a-HfO<sub>2</sub> (6.7 OH/nm²), reaction [C2H2N3]* + HfCp(NMe2)3 → NMe2* + [C2H2N3]Hf(C5H5)(NMe2)2* (HfCp(NMe2)3 = (cyclopentadienyl)tris(dimethylamido)hafnium) at a full inhibitor layer of 1,2,4-triazole (bound by triazole + OH* → C2H2N3* + H2O; 4.2 per nm²), less one molecule per cell,, cell footprint 1.19 nm², gas pressure set to 10 Pa by transition-state theory on r²SCAN+rVV10 (remark: not checked against measurements; an unconfirmed saddle; one patch of a glass that a learned potential made; the product can fall back, so it assumes a further step that takes 1 s; with estimated vibrations) => log10 of net reaction events per site per second at 150 °C, disregarding competing reactions -12.7, log10 of net reaction events per site per second at 250 °C, disregarding competing reactions -12.7, log10 of net reaction events per site per second at 350 °C, disregarding competing reactions -13.7
clean amorphous Al<sub>2</sub>O<sub>3</sub>, bis(ethylcyclopentadienyl)ruthenium adsorbed on a full inhibitor layer of aniline (bound by aniline → C6H6N* + H*; 2.7 per nm²), cell footprint 1.11 nm², gas pressure set to 10 Pa by transition-state theory on HSE06-D3(BJ)//r²SCAN+rVV10 (remark: not checked against measurements; one patch of a glass that a learned potential made; with estimated vibrations) => log10 of the equilibrium fractional coverage by the intact molecule at 250 °C, ignoring reactions -1.3
hydroxylated wurtzite ZnO(0001), with 5.6 bridging OH per nm², reaction Ru(EtCp)2 → Ru(EtCp)* + EtCp* (Ru(EtCp)2 = bis(ethylcyclopentadienyl)ruthenium) at a full inhibitor layer of butanethiol (bound by BuSH + OH* → C4H9S* + H2O; 5.5 per nm²), 1.44 nm² cell, gas at 10 Pa by transition-state theory on r²SCAN+rVV10 (remark: not checked against measurements; from a constrained structure, not a true saddle; the polar slab has an unscreened field; with estimated vibrations) => log10(A / s⁻¹) for the reaction from the adsorbed state at 250 °C 13.6, log10[k(250 °C)/s⁻¹] for the adsorbed precursor state reacting -81.9
H-terminated Si(100)-(2×1), one H per surface dimer atom, reaction [C4H9O3P]H* + Ru(EtCp)2 → [C4H9O3P]Ru(EtCp)* + EtCpH (Ru(EtCp)2 = bis(ethylcyclopentadienyl)ruthenium) at a full inhibitor layer of butylphosphonic acid (bound by BuPO3H2 + H* → PC4H10O3* + H2; 5.1 per nm²), less one molecule per cell,, cell footprint 1.18 nm², gas pressure set to 10 Pa by transition-state theory on HSE06-D3(BJ)//r²SCAN+rVV10 (remark: not checked against measurements; with estimated vibrations) => log10 of the rate coefficient for desorption of the gaseous product in s⁻¹ at 250 °C 12.9